r2SCAN meta-GGA run on Rh-Pt-Ni-Al compound RhPtNiAl₃ (#156), -4.5% isotropic strain within the (0001) plane finished: resistivity times mean free path, ρλ (along c) = 8.431 10⁻¹⁶ Ω m², energy relative to the unstrained cell = 66.72 meV/atom, mean in-plane stress, positive in tension = -18.07 GPa
r2SCAN meta-GGA run on HfTi2C2N (P3m1) finished: resistivity times mean free path, ρλ (along c) = 23.83 10⁻¹⁶ Ω m²
DFT (PBEsol) run on SrGaN (strontium gallium nitride) (#129) finished: resistivity times mean free path, ρλ (along c) = 51.96 10⁻¹⁶ Ω m²
r2SCAN meta-GGA run on CaRu₂GeAs (#107), cell parameters taken from SrRu₂GeAs finished: resistivity times mean free path, ρλ (along c) = 13.52 10⁻¹⁶ Ω m²